First-principles data

CrLaGe3 (P6_3/mmc, no. 194), spins antiparallel between neighbouring (10-10) planes by LDA (remark: doubtful: it includes the strain energy of another functional's geometry) → ΔE vs. ferromagnetic start 2.73 meV per Cr atom